Pt5In3 (R3m)
functional: r2SCAN
energy of formation: -0.52 eV/atom

NaAg2Mg2Ga3S8 (P-4), (110) surface
functional: r2SCAN
surface energy: 0.51 J/m2